Simulation summary

Within r2SCAN, Zn₂SnO₄ (P₄₁₂₂) with 6.25% of the Zn sites occupied by In (1.5×10²¹ cm⁻³) (neutral dopant in a periodic supercell, site coordinated by 6 O, undoped r2SCAN lattice parameters, site symmetry 2, without SOC) (remark: not checked against measurements; another form is close in energy, and other methods may prefer it) is found to have a rigid-band Fermi level above the CBM of the pristine host at the same electron density of 1.380 eV and a DOS at the Fermi level in the rigid-band approximation (undoped host, same electron density) of 2.2e+21 per eV per cm³.

Ca and Ti co-doped wurtzite AlN (8.33% and 8.33% of cation sites, respectively) ((0001) film under -1% biaxial strain, one quasirandom Al₄₀Ca₄Ti₄N₄₈ supercell, lowest of the unconstrained polarization-reversal paths found, 48 f.u. reversed) was studied in r²SCAN+rVV10, where its V‡ per cation site equals 22.15 Å^3, its c/a ratio at the transition state equals 1.639 and its calculated energy band gap (at the transition state) equals 2.0 eV.

Within PBEsol on HSE06 geometries, Pt on Si's site next to interstitial Na in diamond cubic Si [Fd-3m] (charge 0, spin 1/2, about C1 symmetry, nucleus: Na with 9 Si at 2.51 to 2.83 Å and 1 Pt at 2.67 Å, part of the defect, 2.67 Å from the atom with the most spin) (remark: the ground state is unsure) is found to have a ²³Na quadrupolar coupling constant CQ of -1.12 MHz and a N↑ − N↓ in the atom's Voronoi cell of 0.008 electrons.

the protonolysis reaction HfF₃I(g) + HI(g) → HfF₂I₂(g) + HF(g) was studied in transition-state theory with Eckart tunneling on CCSD(T)//ωB97X-D3(BJ) (remark: the same calculation in ωB97M-V missed its lab check on rates; its basis overbinds saddles with such heavy atoms, so the barrier is probably too low), where its log10(k∞/cm³ molecule⁻¹ s⁻¹) at 100 °C equals -18.1, its log10(k∞/cm³ molecule⁻¹ s⁻¹) at 200 °C equals -17.1, its log10(k∞/cm³ molecule⁻¹ s⁻¹) at 300 °C equals -16.4 and its log10(k∞/cm³ molecule⁻¹ s⁻¹) at 400 °C equals -15.9.

Br at the O position (Br_O) in B-tantalum(V) oxide [C2/c, #15] (4e position, CN = 2 (Ta), average neighbour distance 1.91 Å) was studied in HSE06 (remark: a further charge may be stable; this method missed its lab check), where its maximum stable charge state equals 7 e.

Within PBEsol ΔSCF on HSE06 geometries, a Si atom (bonded to 1 H at 1.43 Å and 3 O at 1.60 to 1.64 Å; bonded to the added H; 3.0 Å into the amorphous SiO2 from the interface) at interstitial H (charge -1; 2.5 Å into the amorphous SiO2 from the interface) in a stack of a-Hf₀.₅Zr₀.₅O₂/a-SiO₂ stack (remark: atoms' shifts narrowly missed their lab check; one small model of the interface; the frozen core made Si's shifts 12% too large in test molecules; not converged with the cell's size) is found to have a Si 2p core-level shift with respect to the mean binding energy in the interior of a-SiO₂ without the defect of -1.01 eV and an initial-state component of the Si 2p binding-energy shift, referenced to the average peak position inside the pristine a-SiO₂ of -0.84 eV.

Within B3LYP-D4/C-PCM, the second intermediate in the aqueous cleavage of the Ge-Si bond of Ge(SiH3)2(OH)-SiH3 (a cluster model of SiGe) by NH2O⁻ (3 further explicit waters, etchant at 1 mol/L, associative path; at this point: with the bond broken and a new group on the center) is found to have a Ge–Si distance to the leaving group of 4.143 Å.

a bilayer of GaSe-type Ga2SSe (S-Ga-Ga-Se from the bottom) on PtSe2 sliding from AbC AccA to AbC BaaB stacking (sites labeled bottom to top, uppercase for anions and lowercase for cations, strained to the same lattice parameter) was studied in r²SCAN+rVV10 (remark: not checked against measurements), where its interlayer binding energy (in AbC BaaB stacking) equals 16.55 meV/Å², its energy barrier to sliding out of AbC BaaB stacking equals 18.82 meV per unit cell, its sliding barrier per area (out of AbC BaaB stacking) equals 1.609 meV/Å² and its sliding energy barrier per cell from AbC AccA stacking equals 14.96 meV per unit cell.